Calculated properties

Crystal & System & Functional & Remark & Energetically favored charge state with E$_F$ at the VBM of silicon [e] & Defect charge state with the Fermi level at the Si conduction band edge [e] \\
\hline
O vacancy with added H near the SiO$_2$/Si(001) interface (model 3) & 0.3 Å deep in Si, measured from interface 1 & hybrid DFT (HSE06) & one site in one model; shallow levels aren't counted & 1 & -1 \\
F-decorated O vacancy close to the interface of Si$_4$O$_5$N$_2$ on Si(001) & at a depth of 1.5 Å in amorphous Si$_4$O$_5$N$_2$ from interface 1 & hybrid DFT (HSE06) & one site in one model; shallow levels aren't counted; the passivant doesn't stay bonded at the defect & 1 & -1 \\